First-principles data

Within transition-state theory on RPBE//r2SCAN+rVV10, the reaction SiHCl3(g) → SiHCl2* + Cl* (dissociative adsorption) at two neighbouring atoms of a step's edge (bare Si and bare Si) on otherwise hydrogen-covered silicon (001)-(2×1) surface with SB steps in the nonrebonded configuration (4.73 nm² surface cell) (remark: r2SCAN+rVV10 missed its lab check on barriers; a higher saddle may lie on the way; a spin crossing wasn't calculated) is found to have a log10 of the number of barrier crossings per second per free site from the gas at 1 Torr, 400 °C of -7.6, a log10 of the number of barrier crossings per second per free site from the gas at 1 Torr, 600 °C of -5.6, a log10 of the number of barrier crossings per second per free site from the gas at 1 Torr, 800 °C of -4.2 and a log10 of the number of barrier crossings per second per free site from the gas at 1 Torr, 1000 °C of -3.3. Within transition-state theory on RPBE//r2SCAN+rVV10, the etch step (*O)3ZrF + HF(g) → (*O)2ZrF2···*OH (HF adding across the Zr-O back bond; Zr in place of the reacting Si atom) on hydroxylated α-cristobalite SiO2(101) (4.9 OH/nm², single silanols) (1.63 nm² surface cell) (remark: r2SCAN+rVV10 missed its lab check on barriers; a lower path may exist) is found to have a decadic logarithm of the barrier-crossing frequency per vacant site in s⁻¹ from the gas at 1 Torr and 600 °C of 2.6.